First-principles data

compound	symmetry	case	theory	remark	net spin on the atom (in its Voronoi cell) [electrons]
c-Si	-	Mg substitutional (Mg_Si), charge +1, spin 3/2, about Td symmetry, nucleus: Si with 3 Si at 2.33 Å and 1 Mg at 2.59 Å, 2.59 Å from the atom with the most spin, mean of 4 alike	DD-PBE0 on HSE06 geometries	-	0.279
4H-SiC	-	Cr atom occupying a Si lattice site (Cr_Si), 4H polytype, charge -1, spin 3/2, on the quasi-cubic site of Si, about Cs symmetry, nucleus: Si with 4 C at 1.85 to 1.89 Å, 3.08 Å from the atom with the most spin, mean of 4 alike	r2SCAN on HSE06 geometries	-	0.023
o-HfO2	Pca21	C atom occupying an O lattice site (C_O), charge +3, spin 1/2, on the O site with 4 Hf at a mean 2.18 Å, about C1 symmetry, nucleus: C with 2 O at 1.39 Å and 3 Hf at 2.25 to 2.74 Å, part of the defect and with the most spin	r2SCAN on HSE06 geometries	the electron may be partly the host's own	0.575
alpha-quartz SiO2	P3221	defect pair of a Si vacancy and H in an interstitial position (V_Si–H_i), charge +1, spin 1, about C1 symmetry, nucleus: Si with 4 O at 1.61 to 1.62 Å, 3.29 Å from the atom with the most spin	HSE	-	0.000